Calculated properties

With r2SCAN, we obtain for the (111) surface of β-MoB in Cmcm, orthorhombic (outermost layer B, subsurface Mo) an electron work function of 4.74 eV.